rev-vdW-DF2 run on bare silicon (001) surface with a 2×1 reconstruction, band of the As-H stretch of AsH2 bonded to Si (the higher in wavenumber of 2 such; one mode per cell) at the reacting site after the step AsH3(g) → AsH2* + H* (at the two atoms of one dimer (bare Si and bare Ge)), cell area 2.4 nm² (remark: not checked against measurements; the product may have lower forms) finished: infrared band strength per cell for out-of-plane polarisation = 3.4 km/mol
DFT-PBEsol run on β-Si3N4(0001) with 6.0 NH2 and 6.0 NH per nm², band of the symmetric C-H stretch of CH3 bonded to C (mixed with the symmetric C-H stretch of CH2 bonded to two C; one mode per cell) at the reacting site after the step N-H* + Si(nPr)Cl3 → N-Si(nPr)Cl2* + HCl, 1.5 nm² cell (remark: not checked against measurements; the product may have lower forms) finished: infrared band strength per cell for out-of-plane polarisation = 2.9 km/mol
DFT-PBEsol run on OH-terminated α-Al2O3(0001) with 15.3 bridging OH nm⁻², band of the Al-O stretch of OH bonded to two Al (mixed with the motion of the slab's own bonds; one mode per cell) at the reacting site before the step O-HfCl3* + H2O → O-HfCl2(OH)* + HCl (earlier: HfCl4 binds at O-H and loses Cl as HCl), cell area 1.4 nm² (remark: not checked against measurements; less sure, as it couples to atoms that were held) finished: infrared band strength per cell for out-of-plane polarisation = 5.1 km/mol
DFT-PBEsol run on amorphous SiO2 surface with 4.1 OH groups per nm², band of the antisymmetric deformation of CH3 bonded to O (4 modes per cell) at the reacting site after the step O-H* + Si(nPr)(OMe)3 → O-Si(nPr)(OMe)2* + MeOH, cell area 1.5 nm² (remark: not checked against measurements; one small patch, and a learned potential made the glass; the product may have lower forms) finished: infrared band strength per cell for out-of-plane polarisation = 4.3 km/mol